First-principles data

PBEsol run on ordered ScSe₀.₂Te₀.₈ [R-3m, #166] (remark: without LO-TO splitting) finished: top zone-centre optical mode = 243 cm^-1
rev-vdW-DF2 run on ZrAg₂Cl₆ [R-3, #148] (remark: without LO-TO splitting) finished: top zone-centre optical mode = 317 cm^-1
LDA run on ordered In₀.₅Ga₀.₅BN₂ [P3m1, #156] (remark: without LO-TO splitting) finished: top zone-centre optical mode = 1165 cm^-1
PET-OMat-S (machine-learned potential) run on Ni₃Au₄Mn₂ [C2/m, #12] (remark: without LO-TO splitting) finished: top zone-centre optical mode = 217 cm^-1
SevenNet-0 (machine-learned potential) run on Sn₂InPd₉ [P4/mmm, #123] (remark: without LO-TO splitting) finished: top zone-centre optical mode = 166 cm^-1
MACE-MPA-0 (machine-learned potential) run on Lu2ScNbO7 [Cm] (remark: without LO-TO splitting) finished: top zone-centre optical mode = 849 cm^-1
PBEsol run on NbAlRu [Pmma] (remark: without LO-TO splitting) finished: top zone-centre optical mode = 339 cm^-1
PBEsol run on Mn₂Au₇ [P-31m, #162] (remark: not the ground state; without LO-TO splitting) finished: top zone-centre optical mode = 205 cm^-1
WC run on BiAu₅ [P2/m, #10] (remark: without LO-TO splitting) finished: top zone-centre optical mode = 145 cm^-1
MACE-MPA-0+D3(BJ) (machine-learned potential) run on InScO₃ [Pmn2₁, #31] (remark: without LO-TO splitting) finished: top zone-centre optical mode = 628 cm^-1
PET-OMat-S (machine-learned potential) run on Zn₂NiSc₃ [P4/mmm, #123] (remark: without LO-TO splitting) finished: top zone-centre optical mode = 242 cm^-1
PET-OMAD-S (machine-learned potential) run on Au₂Ag₂Pt [Cm, #8] (remark: without LO-TO splitting) finished: top zone-centre optical mode = 162 cm^-1
rVV10 run on C8O4Se2 [Pca21] (remark: without LO-TO splitting) finished: top zone-centre optical mode = 1758 cm^-1
MACE-MPA-0 (machine-learned potential) run on Ni₅Ir₂Fe₃ [P3m1, #156] (remark: without LO-TO splitting) finished: top zone-centre optical mode = 249 cm^-1
SevenNet-0 (machine-learned potential) run on ordered In₀.₂₅Ga₀.₇₅P₀.₂₅Sb₀.₇₅ [P3m1, #156] (remark: without LO-TO splitting) finished: top zone-centre optical mode = 317 cm^-1
PET-OMat-S (machine-learned potential) run on Ni₅Pt₆Co [Cmmm, #65] (remark: without LO-TO splitting) finished: top zone-centre optical mode = 235 cm^-1